Computed values

When tetragonal LaOSbZn in P4/nmm is calculated with r²SCAN (remark: without spin-orbit coupling), the calculated band-gap energy is 0.20 eV.
We ran r²SCAN on the (10-11) facet of rhombohedral intermetallic Ca2Au17 in R-3m and found that its surface energy is 0.81 J/m^2.
We ran r²SCAN on the (100) facet of triclinic magnesium metasilicate (MgSiO3) in P-1 and found that its surface energy is 0.55 J/m^2.
When the (10-10) surface of ScTaN2 in P63/mmc is calculated with r²SCAN, the work function Φ is 3.36 eV.
When PbCd2Cl6 in P-31m is calculated with HSE06, the calculated band-gap energy is 4.50 eV.
We ran r²SCAN on the (110) surface of Co2Al in P4/mmm and found that its work function Φ is 4.82 eV.
We ran HSE06 on 2H-molybdenum diselenide in P63/mmc and found that its calculated minimum direct band gap is 1.87 eV. Experimentally, MoSe2 (P63/mmc) has a smallest direct gap of 1.6 eV (2H).
When monoclinic BaSb2Se4 in P21/c is calculated with r²SCAN, the calculated density is 5.40 g cm⁻³, the formation energy with respect to competing phases is -16 meV per atom and the E_coh is 3.40 eV per atom.
We ran the RPA on the bulk modulus (on r2SCAN's orbitals) on RbMg4Sn3 in P4/mmm and found that its RPA bulk modulus is 39.1 GPa.
When ilmenite-type ZnSnO3 in R-3 is calculated with r²SCAN, the shear modulus of elasticity is 48 GPa and the elastic modulus is 131 GPa.
When LaThH4 in P4/mmm is calculated with r²SCAN, the formation energy is -0.67 eV per atom.
When orthorhombic barium silver oxide Ba2AgO3 in Immm is calculated with r²SCAN, the calculated density is 6.55 g cm⁻³, the formation energy with respect to competing phases is -44 meV per atom and the E_coh is 4.62 eV per atom.
When monoclinic sodium iridium fluoride NaIrF5 in C2/c is calculated with HSE06, the calculated minimum direct band gap is 2.37 eV.
When tetragonal palladium mercury selenide Pd5HgSe in P4/mmm is calculated with r²SCAN, the total magnetic moment per atom is 0.00 μB per atom.
When orthorhombic intermetallic Ti6AuGa5 in Immm is calculated with r²SCAN (remark: the magnetic order is undecided), the largest site-resolved magnetic moment is 0.75 μ_B, the volume magnetization μ_0M is 0.00 T, the Fermi-level spin polarization magnitude is 0.00 % and the energy change from FM to the most stable non-FM ordering is -5 meV per magnetic atom.
When monoclinic iron vanadium oxide FeV2O6 in C2/c is calculated with r2SCAN+U, the calculated density is 3.43 g cm⁻³ and the formation energy with respect to competing phases is 15 meV per atom.
When tetragonal CCr2DySi2 in P4/mmm is calculated with PBEsol, the bulk modulus K is 176 GPa.
When the (111) facet of orthorhombic intermetallic TaVNi in Amm2 (ISPIN = 1) is calculated with r²SCAN, the surface energy is 2.96 J/m^2.
We ran r²SCAN on monoclinic intermetallic Pt11In5 in P2/m and found that its calculated band-gap energy is 0.00 eV.
When monoclinic barium vanadium oxide Ba2VO4 in P21/c is calculated with r2SCAN+DMFT at 600 K, paramagnetic, the largest instantaneous local magnetic moment along one axis from DMFT is 1.54 μ_B and the maximum persistent local moment μ_loc (one Cartesian component, paramagnetic DMFT) is 0.94 μ_B.
We ran the RPA on the volume (on r2SCAN's orbitals) on Th3Al2C2 in I4/mmm and found that its RPA atomic volume is 21.06 Å3/atom.
We ran r²SCAN on monoclinic hafnium tantalum nitride HfTa3N6 in P21/m and found that its cell volume per atom is 10.9 Å3/atom.
When tetragonal sodium gallium hydride Na2GaH5 in I41/amd is calculated with the RPA on a reaction (on r2SCAN's orbitals, with some energies from r2SCAN+rVV10) (remark: from its rivals), the average H2 desorption energy for complete release (RPA) is 0.52 eV per molecule.
We ran r²SCAN on the (12-32) surface of V8Ga in R-3 and found that its work function Φ is 3.67 eV.